Formula & Symmetry & System & Functional & Remark & Result \\
\hline
wurtzite AlN & P63mc & Ni on Al's site, charge +1, spin 1, about C3v symmetry & HSE06 & may be spin-contaminated & net spin magnetization summed over all Al sites 0.06 electrons; net spin magnetization summed over all N sites 0.29 electrons; net spin magnetization summed over all Ni sites 1.65 electrons \\
α-Al₂O₃ & - & Be_Al defect, charge state +2, total spin 3/2, approximate point group C3 & PBEsol on HSE06 geometries & - & net spin magnetization summed over all Al sites -0.03 electrons; net spin magnetization summed over all Be sites 0.00 electrons; net spin magnetization summed over all O sites 3.03 electrons \\